Simulation summary

| formula | symmetry | case | theory | calculated band gap [eV] |
|---|---|---|---|---|
| AlBP₂ | #156 | [11-20] axis strained uniaxially by -2% | r2SCAN meta-GGA | 0.47 |